Relaxed structures from a DFT study of C at the coincidence interface of Mo(110) with O-terminated α-quartz SiO2(0001)

They can include metastable forms and reference structures, such as a clean host or a free molecule. Learned potentials proposed many of the starting structures, and made any amorphous part.

A periodic cell (CMo101O72Si30), relaxed in r2SCAN with the first 35 atoms held:
204
Lattice="-5.4572 7.7176 0 -11.8239 -5.1451 0 0.0711 -0.8247 23.7967" pbc="T T T"
Mo -11.497 -1.322 0.016
Mo -6.066 6.372 0.036
Mo -10.755 -3.882 0.142
Mo -14.227 -1.244 0.085
Mo -3.311 -1.147 0.101
Mo -9.755 1.146 0.109
Mo -10.728 4.047 0.104
Mo -8.928 -1.288 0.152
Mo -15.163 1.236 0.177
Mo -4.249 1.394 0.173
Mo -5.194 3.97 0.153
Si -12.531 -2.792 21.05
Si -7.523 -2.19 21.165
Si -2.848 -1.933 21.163
Si -14.877 1.474 21.179
Si -10.098 1.715 21.177
Si -5.642 1.717 21.191
O -11.284 -2.181 21.86
O -13.486 1.748 22.001
O -7.02 1.66 22.048
O -8.462 -3.113 22.134
O -4.182 -2.129 22.053
O -1.855 1.932 22.136
O -6.837 -1.115 22.19
O -10.925 0.724 22.181
O -9.459 2.805 22.216
O -1.784 -1.354 22.317
O -4.506 1.902 22.337
O -16.039 1.476 22.351
Mo -13.236 3.101 23.634
Mo -7.103 0.399 23.694
Mo -1.542 0.508 23.728
Mo -12.432 0.595 23.664
Mo -7.851 2.904 23.659
Mo -5.852 -2.061 23.792
Mo -11.584 2.613 2.14
Mo -11.576 -5.107 2.211
Mo -9.723 -2.57 2.225
Mo -7.015 -2.518 2.249
Mo -13.32 0.01 2.233
Mo -10.665 0.04 2.246
Mo -7.887 -0.011 2.244
Mo -5.199 0.035 2.204
Mo -14.247 2.577 2.201
Mo -8.792 2.585 2.156
Mo -6.119 2.61 2.204
Mo -3.336 2.593 2.226
Mo -9.712 5.152 2.212
Mo -7.015 5.179 2.21
Mo -12.467 -2.544 2.256
Mo -2.423 0.026 2.28
Mo -4.252 5.17 2.264
Mo -6.069 -1.283 4.44
Mo -9.737 1.312 4.438
Mo -6.998 1.309 4.441
Mo -13.345 3.87 4.449
Mo -10.606 3.861 4.427
Mo -7.91 3.871 4.444
Mo -10.632 -3.852 4.465
Mo -14.266 -1.258 4.488
Mo -11.542 -1.282 4.487
Mo -8.827 -1.255 4.456
Mo -3.362 -1.263 4.459
Mo -15.181 1.307 4.463
Mo -12.44 1.304 4.472
Mo -4.266 1.308 4.468
Mo -1.542 1.31 4.463
Mo -5.179 3.87 4.465
Mo -6.086 6.437 4.477
Mo -6.96 -2.587 6.626
Mo -7.89 0.021 6.64
Mo -11.547 -5.107 6.686
Mo -9.726 -2.576 6.672
Mo -12.455 -2.547 6.702
Mo -13.359 0.002 6.702
Mo -10.636 0.006 6.717
Mo -5.164 0.019 6.672
Mo -2.436 0.021 6.693
Mo -14.27 2.578 6.683
Mo -11.534 2.57 6.704
Mo -8.816 2.586 6.685
Mo -6.087 2.601 6.675
Mo -3.356 2.596 6.699
Mo -9.713 5.141 6.68
Mo -6.995 5.164 6.68
Mo -4.264 5.164 6.7
Mo -8.689 -1.369 8.732
Mo -10.624 -3.806 8.911
Mo -6.025 -1.313 8.893
Mo -3.351 -1.263 8.912
Mo -15.199 1.308 8.913
Mo -12.495 1.304 8.912
Mo -7.002 1.315 8.881
Mo -4.224 1.275 8.894
Mo -13.36 3.832 8.941
Mo -10.62 3.858 8.936
Mo -5.193 3.899 8.936
Mo -6.101 6.464 8.875
Mo -14.309 -1.281 8.951
Mo -9.713 1.257 9.022
Mo -1.515 1.346 9.002
Mo -7.94 3.87 8.957
Mo -11.549 -1.217 9.051
C -9.809 -0.549 10.199
Mo -5.201 0.03 10.942
Mo -11.511 -5.095 11.027
Mo -7.852 -0.01 10.992
Mo -5.987 2.432 11.044
Mo -11.562 2.507 11.011
Mo -7.016 5.322 10.954
Mo -7.125 -2.386 11.122
Mo -13.528 0.115 11.133
Mo -14.289 2.624 11.145
Mo -4.393 5.19 11.137
Mo -9.585 -2.393 11.231
Mo -2.279 0.082 11.158
Mo -3.559 2.56 11.217
Mo -8.823 2.789 11.301
Mo -9.81 4.958 11.293
Mo -11.135 0.154 11.517
O -10.213 -4.038 12.502
O -14.804 -0.986 12.549
O -4.104 -0.837 12.496
O -8.8 0.847 12.636
O -12.781 2.815 12.704
O -7.189 2.924 12.699
O -5.835 5.148 12.739
O -5.911 -2.755 12.84
O -2.969 1.372 12.817
O -10.19 -1.286 12.936
O -0.621 0.141 12.852
O -12.627 0.11 13.045
Si -3.689 0.204 13.694
Si -6.478 4.012 13.687
Si -11.152 -4.664 13.762
Si -13.73 -0.784 13.81
Si -9.244 -0.243 13.769
Si -11.963 3.747 13.757
O -13.088 -2.153 14.315
O -15.687 1.844 14.301
O -7.975 -0.923 14.503
O -10.769 2.955 14.519
O -5.312 3.258 14.508
O -4.938 0.687 14.594
O -2.653 -0.525 14.686
O -7.535 4.62 14.737
O -7.548 -3.464 14.885
O -10.145 0.439 14.916
O -11.508 -3.9 15.141
O -14.379 -0.162 15.135
Si -5.415 1.961 15.462
Si -7.819 -2.065 15.64
Si -10.536 1.814 15.647
Si -8.115 5.855 15.584
Si -12.533 -2.772 15.69
Si -15.293 1.057 15.653
O -4.151 -2.273 16.013
O -6.922 1.722 15.97
O -4.795 5.615 16.355
O -9.166 -2.179 16.489
O -11.891 1.567 16.463
O -11.722 -1.745 16.64
O -6.613 -1.736 16.642
O -1.929 1.824 16.595
O -14.458 1.926 16.733
O -9.366 2.225 16.681
O -4.507 2.247 16.746
O -7.267 6.18 16.915
Si -5.147 -1.974 17.242
Si -7.889 1.916 17.248
Si -10.369 -1.9 17.513
Si -13.056 1.811 17.54
Si -5.784 6.103 17.535
Si -3.13 2.337 17.557
O -4.705 -0.611 17.971
O -11.627 -5.344 18.06
O -14.762 -1.296 18.085
O -7.815 0.565 18.139
O -7.446 3.164 18.169
O -12.786 3.189 18.349
O -10.544 4.509 18.283
O -10.127 -0.554 18.377
O -10.437 -3.121 18.548
O -13.076 0.596 18.6
O -5.801 5.103 18.79
O -3.256 1.391 18.852
Si -10.97 -4.463 19.231
Si -8.789 -0.166 19.208
Si -13.919 -0.597 19.277
Si -4.085 0.082 19.279
Si -11.527 3.665 19.254
Si -6.688 3.902 19.384
O -12.979 -1.713 19.938
O -8.197 -1.51 19.864
O -10.855 2.361 19.91
O -3.003 -0.866 19.987
O -15.2 2.553 20.02
O -5.656 2.944 20.152
O -12.135 -4.162 20.295
O -5.294 0.409 20.306
O -14.853 0.025 20.446
O -8.984 0.823 20.447
O -6.411 -3.141 20.519
O -7.757 4.432 20.476

A slab (CMo101O72Si30, net moment 3.5 μB), relaxed in r2SCAN with the first 35 atoms held:
204
Lattice="-5.4572 7.7176 0 -11.8239 -5.1451 0 0 0 35.64" pbc="T T F"
Si -12.531 -2.792 15.338
Si -7.523 -2.19 15.453
Si -14.877 1.474 15.468
Si -10.098 1.715 15.466
Si -5.642 1.717 15.479
Si -8.305 5.784 15.452
O -11.284 -2.181 16.149
O -13.486 1.748 16.289
O -7.02 1.66 16.337
O -9.639 5.588 16.342
O -8.462 -3.113 16.423
O -1.855 1.932 16.425
O -6.837 -1.115 16.478
O -10.925 0.724 16.47
O -9.459 2.805 16.505
O -16.039 1.476 16.639
O -4.506 1.902 16.625
O -7.241 6.363 16.605
Mo -7.851 2.904 17.947
Mo -13.236 3.101 17.922
Mo -7.103 0.399 17.982
Mo -1.542 0.508 18.017
Mo -12.432 0.595 17.952
Mo -11.426 -2.147 18.101
Mo -5.852 -2.061 18.081
Mo -5.995 5.548 18.121
Mo -8.857 -2.112 18.238
Mo -9.684 0.322 18.194
Mo -16.141 3.01 18.227
Mo -5.123 3.145 18.238
Mo -2.332 3.076 18.17
Mo -10.656 3.222 18.189
Mo -8.697 5.745 18.187
Mo -15.092 0.411 18.263
Mo -4.177 0.569 18.258
O -3.883 0.285 6.49
O -6.859 4.261 6.543
O -13.825 -0.545 6.608
O -9.395 -0.781 6.691
O -11.234 -4.002 6.813
O -12.015 2.921 6.923
O -3.332 3.767 7.002
O -8.005 1.276 7.313
O -9.922 -3.287 7.414
O -9.956 5.66 7.543
O -5.908 -2.204 7.771
Si -3.973 -0.498 7.883
Si -8.97 0.089 7.991
O -8.261 2.532 7.991
Si -6.904 3.517 7.964
Si -13.981 -1.155 8.092
Si -11.823 3.932 8.133
Si -10.669 -4.45 8.261
O -5.565 2.693 8.344
O -15.463 1.846 8.55
O -13.078 -2.352 8.648
O -2.562 -0.822 8.643
O -10.203 0.739 8.819
O -4.87 0.253 9.014
O -13.183 4.334 8.968
O -8.108 -0.749 9.07
O -10.796 3.3 9.225
O -7.204 4.452 9.262
O -14.235 -0.26 9.405
O -11.474 -4.096 9.622
Si -5.309 1.691 9.576
Si -7.912 5.781 9.81
Si -7.825 -2.08 9.919
Si -15.126 0.992 9.877
Si -10.449 1.89 9.914
Si -12.44 -2.864 10.033
O -6.646 1.542 10.45
O -9.357 5.406 10.409
O -4.198 2.335 10.568
O -4.632 5.592 10.607
O -6.487 -1.94 10.801
O -11.579 -1.732 10.812
O -11.697 1.451 10.847
O -14.293 1.872 10.945
O -9.186 2.041 10.909
O -9.029 -2.3 10.965
O -1.726 1.795 11.096
O -7.073 6.386 11.057
Si -5.057 -2.096 11.481
Si -7.754 1.781 11.565
Si -3.107 2.329 11.738
Si -5.654 6.104 11.742
Si -10.323 -1.903 11.811
Si -12.939 1.745 11.808
O -4.793 -0.739 12.313
O -16.899 2.288 12.413
O -2.979 3.819 12.371
O -7.728 0.451 12.498
O -7.436 3.044 12.528
O -10.474 4.391 12.549
O -12.763 3.137 12.631
O -10.125 -0.533 12.661
O -10.537 -3.059 12.906
O -13.063 0.551 12.897
O -3.476 1.389 12.996
O -5.82 5.051 12.957
Si -13.954 -0.615 13.542
Si -8.798 -0.182 13.512
Si -4.158 0.046 13.539
Si -11.521 3.65 13.521
Si -10.944 -4.45 13.559
Si -6.672 3.889 13.648
O -8.302 -1.534 14.225
O -13.036 -1.718 14.263
O -3.034 -0.809 14.323
O -10.912 2.356 14.257
O -15.162 2.642 14.402
O -5.639 2.991 14.503
O -12.145 -4.182 14.612
O -5.335 0.403 14.608
O -14.885 0.047 14.71
O -8.981 0.842 14.736
O -7.735 4.463 14.744
O -11.863 4.623 14.756
Mo -11.514 1.795 20.227
Mo -8.726 1.765 20.245
Mo -12.397 -3.368 20.338
Mo -9.655 -3.39 20.314
Mo -13.248 -0.811 20.317
Mo -10.594 -0.781 20.331
Mo -7.817 -0.83 20.334
Mo -5.132 -0.784 20.291
Mo -14.177 1.759 20.283
Mo -6.05 1.795 20.29
Mo -3.264 1.773 20.31
Mo -9.641 4.336 20.303
Mo -12.405 4.379 20.338
Mo -6.947 4.357 20.296
Mo -4.184 4.353 20.348
Mo -5.142 6.934 20.294
Mo -2.355 -0.795 20.369
Mo -8.757 -2.07 22.549
Mo -6.012 -2.094 22.539
Mo -15.109 0.492 22.543
Mo -9.668 0.498 22.518
Mo -6.935 0.484 22.539
Mo -1.471 0.492 22.548
Mo -5.113 3.048 22.548
Mo -13.284 3.061 22.537
Mo -10.552 3.056 22.527
Mo -7.843 3.055 22.537
Mo -8.758 5.64 22.542
Mo -11.467 -2.098 22.57
Mo -12.374 0.491 22.55
Mo -4.207 0.487 22.557
Mo -16.015 3.055 22.552
Mo -2.377 3.065 22.555
Mo -6.02 5.623 22.564
Mo -12.382 -3.37 24.79
Mo -9.644 -3.379 24.787
Mo -13.29 -0.796 24.775
Mo -10.551 -0.808 24.788
Mo -7.839 -0.796 24.765
Mo -5.118 -0.79 24.768
Mo -2.383 -0.792 24.797
Mo -14.206 1.775 24.77
Mo -11.471 1.766 24.76
Mo -8.748 1.775 24.763
Mo -6.026 1.781 24.765
Mo -3.29 1.777 24.78
Mo -12.384 4.344 24.756
Mo -4.194 4.344 24.781
Mo -9.654 4.352 24.762
Mo -6.93 4.353 24.756
Mo -5.103 6.926 24.775
Mo -11.466 -2.098 27.036
Mo -8.717 -2.112 27.029
Mo -6.013 -2.082 27.021
Mo -12.41 0.449 26.971
Mo -15.115 0.49 26.983
Mo -9.668 0.474 27.038
Mo -6.949 0.499 27.019
Mo -4.222 0.512 27.017
Mo -1.451 0.502 27.035
Mo -13.272 3.043 27.011
Mo -2.366 3.039 27.038
Mo -16.031 3.074 27.033
Mo -10.569 3.069 26.978
Mo -7.848 3.06 27.023
Mo -5.124 3.076 26.992
Mo -6.007 5.634 27.003
Mo -8.718 5.682 26.981
Mo -9.552 -3.357 29.116
Mo -10.533 -0.789 29.092
Mo -5.168 -0.799 29.138
Mo -2.401 -0.806 29.068
Mo -13.312 -0.726 29.079
Mo -14.194 1.773 29.125
Mo -3.375 1.759 29.094
Mo -6.911 4.315 29.13
Mo -4.226 4.369 29.13
Mo -5.078 6.831 29.105
Mo -7.797 -0.768 29.156
Mo -11.496 1.747 29.157
Mo -8.777 1.805 29.233
Mo -6.028 1.79 29.152
Mo -12.364 4.325 29.23
Mo -9.619 4.409 29.176
C -10.531 3.055 30.261

A slab (CMo101O72Si30, net moment 3.5 μB), relaxed in r2SCAN with the first 35 atoms held:
204
Lattice="-5.4572 7.7176 0 -11.8239 -5.1451 0 0 0 35.64" pbc="T T F"
Si -12.531 -2.792 15.338
Si -7.523 -2.19 15.453
Si -14.877 1.474 15.468
Si -10.098 1.715 15.466
Si -5.642 1.717 15.479
Si -8.305 5.784 15.452
O -11.284 -2.181 16.149
O -13.486 1.748 16.289
O -7.02 1.66 16.337
O -9.639 5.588 16.342
O -8.462 -3.113 16.423
O -1.855 1.932 16.425
O -6.837 -1.115 16.478
O -10.925 0.724 16.47
O -9.459 2.805 16.505
O -16.039 1.476 16.639
O -4.506 1.902 16.625
O -7.241 6.363 16.605
Mo -7.851 2.904 17.947
Mo -13.236 3.101 17.922
Mo -7.103 0.399 17.982
Mo -1.542 0.508 18.017
Mo -12.432 0.595 17.952
Mo -11.426 -2.147 18.101
Mo -5.852 -2.061 18.081
Mo -5.995 5.548 18.121
Mo -8.857 -2.112 18.238
Mo -9.684 0.322 18.194
Mo -16.141 3.01 18.227
Mo -5.123 3.145 18.238
Mo -2.332 3.076 18.17
Mo -10.656 3.222 18.189
Mo -8.697 5.745 18.187
Mo -15.092 0.411 18.263
Mo -4.177 0.569 18.258
O -3.887 0.284 6.49
O -6.858 4.26 6.543
O -13.825 -0.556 6.607
O -9.391 -0.782 6.69
O -11.233 -4.002 6.814
O -12.021 2.919 6.925
O -3.335 3.761 7.004
O -8.002 1.274 7.316
O -9.921 -3.287 7.416
O -9.958 5.658 7.543
O -5.911 -2.205 7.768
Si -3.976 -0.5 7.882
Si -8.971 0.088 7.991
O -8.26 2.531 7.99
Si -6.902 3.516 7.963
Si -13.982 -1.161 8.093
Si -11.825 3.932 8.133
Si -10.668 -4.452 8.261
O -5.564 2.691 8.345
O -15.461 1.845 8.548
O -2.563 -0.824 8.64
O -13.083 -2.36 8.651
O -10.205 0.739 8.814
O -4.871 0.25 9.015
O -13.184 4.334 8.97
O -8.112 -0.749 9.074
O -10.796 3.3 9.224
O -7.203 4.451 9.261
O -14.232 -0.262 9.403
O -11.473 -4.101 9.623
Si -5.306 1.69 9.577
Si -7.91 5.781 9.808
Si -7.825 -2.08 9.922
Si -15.124 0.99 9.875
Si -10.449 1.889 9.911
Si -12.438 -2.868 10.035
O -9.354 5.405 10.409
O -6.639 1.544 10.456
O -4.19 2.333 10.563
O -4.631 5.591 10.605
O -6.485 -1.938 10.799
O -11.575 -1.733 10.806
O -11.696 1.45 10.847
O -14.292 1.87 10.944
O -9.183 2.037 10.904
O -9.025 -2.301 10.971
O -1.72 1.794 11.104
O -7.071 6.388 11.054
Si -5.055 -2.097 11.48
Si -7.754 1.778 11.565
Si -3.104 2.328 11.738
Si -5.653 6.101 11.74
Si -10.323 -1.904 11.811
Si -12.938 1.744 11.807
O -4.791 -0.741 12.314
O -16.898 2.283 12.416
O -2.978 3.819 12.37
O -7.73 0.447 12.497
O -7.443 3.04 12.532
O -10.474 4.389 12.547
O -12.763 3.137 12.631
O -10.127 -0.535 12.662
O -10.543 -3.061 12.904
O -13.062 0.55 12.896
O -3.478 1.389 12.996
O -5.822 5.045 12.952
Si -13.953 -0.615 13.541
Si -8.8 -0.183 13.512
Si -4.158 0.046 13.539
Si -11.521 3.65 13.52
Si -10.945 -4.451 13.56
Si -6.674 3.887 13.647
O -8.306 -1.534 14.227
O -13.037 -1.718 14.264
O -3.034 -0.809 14.324
O -10.913 2.357 14.258
O -15.162 2.643 14.403
O -5.639 2.991 14.503
O -12.146 -4.182 14.613
O -5.335 0.403 14.608
O -14.885 0.048 14.709
O -8.981 0.843 14.734
O -7.734 4.464 14.744
O -11.862 4.626 14.754
Mo -11.514 1.793 20.225
Mo -8.726 1.763 20.244
Mo -12.398 -3.367 20.341
Mo -9.657 -3.392 20.312
Mo -13.249 -0.813 20.317
Mo -10.596 -0.782 20.334
Mo -7.818 -0.83 20.33
Mo -5.131 -0.786 20.291
Mo -14.176 1.756 20.284
Mo -6.048 1.794 20.289
Mo -3.265 1.771 20.313
Mo -9.64 4.334 20.3
Mo -12.405 4.377 20.337
Mo -6.948 4.354 20.298
Mo -5.144 6.932 20.296
Mo -2.355 -0.796 20.372
Mo -4.183 4.352 20.351
Mo -8.759 -2.071 22.543
Mo -6.006 -2.095 22.527
Mo -15.11 0.487 22.545
Mo -9.672 0.496 22.519
Mo -6.938 0.489 22.536
Mo -10.546 3.045 22.521
Mo -13.282 3.056 22.532
Mo -7.837 3.056 22.529
Mo -8.757 5.636 22.541
Mo -11.475 -2.1 22.572
Mo -12.375 0.488 22.558
Mo -4.205 0.491 22.555
Mo -1.476 0.485 22.553
Mo -5.112 3.047 22.551
Mo -16.02 3.052 22.553
Mo -2.373 3.068 22.568
Mo -6.015 5.621 22.566
Mo -7.836 -0.79 24.74
Mo -12.363 4.327 24.72
Mo -12.383 -3.364 24.806
Mo -9.66 -3.39 24.761
Mo -13.295 -0.801 24.792
Mo -10.571 -0.808 24.807
Mo -5.102 -0.795 24.766
Mo -2.377 -0.787 24.792
Mo -14.202 1.765 24.777
Mo -11.467 1.758 24.775
Mo -8.762 1.765 24.778
Mo -6.023 1.78 24.764
Mo -3.289 1.778 24.792
Mo -9.652 4.343 24.757
Mo -6.936 4.347 24.763
Mo -4.197 4.345 24.79
Mo -5.109 6.923 24.776
Mo -8.658 -2.143 26.871
Mo -5.997 -2.066 26.988
Mo -15.13 0.492 26.99
Mo -12.409 0.498 27.037
Mo -6.937 0.491 27.011
Mo -4.205 0.51 27.023
Mo -1.456 0.499 27.041
Mo -13.289 3.043 26.976
Mo -7.847 3.041 27.018
Mo -2.371 3.048 27.048
Mo -16.036 3.073 27.027
Mo -10.568 3.092 26.999
Mo -5.128 3.072 27.001
Mo -6.017 5.634 27.003
Mo -8.731 5.651 27.016
Mo -11.457 -2.053 27.087
Mo -9.695 0.462 27.097
C -9.846 -1.396 28.418
Mo -9.558 -3.391 29.078
Mo -7.857 -0.769 29.087
Mo -5.124 -0.813 29.134
Mo -2.393 -0.819 29.085
Mo -13.415 -0.657 29.134
Mo -6.028 1.74 29.144
Mo -3.354 1.774 29.094
Mo -6.932 4.305 29.142
Mo -12.43 4.422 29.147
Mo -9.653 4.358 29.137
Mo -5.088 6.856 29.11
Mo -14.218 1.797 29.182
Mo -8.768 1.811 29.197
Mo -11.511 1.925 29.151
Mo -4.282 4.371 29.156
Mo -10.91 -0.363 29.697
